First-principles data

NbWAsP₃ (Cm), (001) in-plane biaxial strain of -1.2% by PBEsol => volume 15.3 Å³/atom
ordered Mo₀.₂₅W₀.₇₅ (Ama2) by optB88-vdW => volume 16.3 Å³/atom